{"compound": "Sn3TiCa4O12", "space_group": "P-1", "method": "HSE06", "volume per atom [Å³/atom]": 12.0}
{"compound": "Mn6Au2Sn", "space_group": "P4/mmm", "method": "r²SCAN", "maximum on-site magnetic moment [μB]": 4.05, "magnetization [T]": 0.00, "absolute spin polarisation at the Fermi level [%]": 0.0, "energy of the lowest non-ferromagnetic order relative to the ferromagnetic state [meV per magnetic atom]": -265}